First-principles data

EuRhAl4Si2 [P4/mmm]; r²SCAN; maximum sphere-projected spin moment 6.78 μB
F4 K1 V1 [Pna2_1, #33]; r2SCAN+U; maximum sphere-projected spin moment 1.50 μB; average spin splitting within 1 eV below the valence band maximum 0.001 eV; average spin splitting in the lowest 1 eV of unoccupied states 0.00 eV; min E(other magnetic orders) − min E(altermagnetic orders) 0.0 meV per magnetic atom
Co1 Fe1 Ta1 Zn1 [F-43m, #216]; r²SCAN; maximum sphere-projected spin moment 1.99 μB
Cr1 Mo2 S4 Se2 [R3m, #160]; r2SCAN+rVV10; maximum sphere-projected spin moment 2.05 μB
Mn(VO)2(PO4)2·4H2O [I4/m, #87]; r2SCAN+U; maximum sphere-projected spin moment 4.22 μB
Cu7 O12 Sr1 [Im-3, #204]; r²SCAN; maximum sphere-projected spin moment 0.57 μB; min E(other magnetic orders) − min E(altermagnetic orders) -26 meV per magnetic atom
Au1 Mg1 Mn2 N1 [P4/mmm, #123]; r²SCAN; maximum sphere-projected spin moment 3.39 μB; average spin splitting within 1 eV below the valence band maximum 0.477 eV; average spin splitting in the lowest 1 eV of unoccupied states 0.39 eV; maximum current spin polarization 15 %; min E(other magnetic orders) − min E(altermagnetic orders) 38 meV per magnetic atom
Ga1 Sb1 Ti6 [Pm-3, #200]; r²SCAN; maximum sphere-projected spin moment 0.67 μB
Ag1 La1 Y4 [P4/mmm, #123]; r²SCAN; maximum sphere-projected spin moment 0.30 μB
σ-nickel(II) pyrophosphate [P2_1/c, #14]; r2SCAN+U; maximum sphere-projected spin moment 1.74 μB; min E(other magnetic orders) − min E(altermagnetic orders) -3.1 meV per magnetic atom
Cr3 Cu2 Nb1 S8 [C2, #5]; r²SCAN; maximum sphere-projected spin moment 2.73 μB
Fe1 Ga1 Mn2 [Fm-3m, #225]; r²SCAN; maximum sphere-projected spin moment 3.39 μB
GdYS3 [Pnma]; r²SCAN; maximum sphere-projected spin moment 6.97 μB; min E(other magnetic orders) − min E(altermagnetic orders) -0.1 meV per magnetic atom
Mn2PdPt9 [P4/mmm]; r²SCAN; maximum sphere-projected spin moment 4.09 μB
Ca1 O6 Os2 [P-31m, #162]; r²SCAN; maximum sphere-projected spin moment 1.21 μB
In4 Mg1 Ti2 [I4/mmm, #139]; r²SCAN; maximum sphere-projected spin moment 0.70 μB
VRh6Ga5 [Cmmm]; r²SCAN; maximum sphere-projected spin moment 1.85 μB
Ag1 Br5 Mn1 Tl2 [Cmc2_1, #36]; r2SCAN+U+rVV10; maximum sphere-projected spin moment 4.58 μB; min E(other magnetic orders) − min E(altermagnetic orders) -0.3 meV per magnetic atom
Mn1 W7 [R-3m, #166]; r²SCAN; maximum sphere-projected spin moment 3.02 μB
K2 La2 S6 U1 [C2/m, #12]; r2SCAN+rVV10; maximum sphere-projected spin moment 1.90 μB
Co2 Ga2 Sr1 [Fddd, #70]; r²SCAN; maximum sphere-projected spin moment 1.12 μB; average spin splitting within 1 eV below the valence band maximum 0.061 eV; average spin splitting in the lowest 1 eV of unoccupied states 0.14 eV; maximum current spin polarization 51 %; min E(other magnetic orders) − min E(altermagnetic orders) 13 meV per magnetic atom
Co2 Ge1 Sc2 [C2/c, #15]; r²SCAN; maximum sphere-projected spin moment 1.01 μB; average spin splitting within 1 eV below the valence band maximum 0.111 eV; average spin splitting in the lowest 1 eV of unoccupied states 0.094 eV; maximum current spin polarization 14 %; min E(other magnetic orders) − min E(altermagnetic orders) 7.9 meV per magnetic atom
CsMnCmSe3 [Cmcm, #63]; r2SCAN+rVV10; maximum sphere-projected spin moment 6.74 μB; min E(other magnetic orders) − min E(altermagnetic orders) -15 meV per magnetic atom
Cr1 In1 Ti2 [P4/mmm, #123]; r²SCAN; maximum sphere-projected spin moment 1.10 μB